Calculated properties

Task: estimate the r²SCAN+rVV10 result for the (1 0 -1) Ga2S2Te surface (space group Cc).
Answer: E_surf 0.45 J m⁻²

Q: What does r²SCAN give for the (1 0 1) CCoTb surface (space group P42/mmc)?
A: The E_surf is 1.85 J m⁻².

Task: estimate the r²SCAN+rVV10 result for the (0 0 1) Au3Zr surface (space group Pmmn).
Answer: E_surf 1.67 J m⁻²

Task: estimate the r²SCAN result for the (1 0 0) InNb48Si15 surface (space group P1).
Answer: E_surf 2.39 J m⁻²

Q: What does vdW-DF3-opt2 give for the (0001) delta-Sb2Te surface?
A: The E_surf is 0.25 J m⁻².

Q: What does r²SCAN give for the (100) surface of Ti8CN4 (space group P-4m2)?
A: The E_surf is 1.83 J m⁻².

Task: estimate the r²SCAN+rVV10 result for the (321) surface of Hf3Ni3Sb4 (space group I-43d) (no spin) (remark: perhaps lowered by a distortion).
Answer: E_surf 1.66 J m⁻²

Q: What does r²SCAN give for the (10-11) AlMg2Tm3 surface (space group P-3m1)?
A: The E_surf is 1.18 J m⁻².

Q: What does r²SCAN+rVV10 give for the (1 5 1) C49 titanium disilicide surface?
A: The E_surf is 1.98 J m⁻².

Q: What does r²SCAN give for the (110) surface of ScRh3 (space group Pm-3m)?
A: The E_surf is 2.23 J m⁻².

Task: estimate the r²SCAN result for the (20-23) BBeTa surface (space group P63/mmc).
Answer: E_surf 3.65 J m⁻²

Task: estimate the r²SCAN+rVV10 result for the (11-20) AsBi3Te3 surface (space group R3m).
Answer: E_surf 0.60 J m⁻²